Calculated properties

According to r2SCAN meta-GGA, CoTe [#194] has a compression modulus of 81 GPa. According to DFT (PBEsol), NaMo6Se8 [R-3] has a compression modulus of 54 GPa. At the r2SCAN+rVV10 level, Sb2TeCl [R-3m] shows a compression modulus of 24 GPa. At the r2SCAN meta-GGA level, Dy5As4S [#87] shows a compression modulus of 88 GPa. At the r2SCAN+rVV10 level, NbCuK2S4 [#70] shows a compression modulus of 25 GPa. According to r2SCAN meta-GGA, GaCu4Gd [#65] has a compression modulus of 118 GPa. According to r2SCAN meta-GGA, Bi2Ba2RbO7 [#139] has a compression modulus of 99 GPa. At the r2SCAN+rVV10 level, CaNi4O6 [Cmcm] shows a compression modulus of 188 GPa.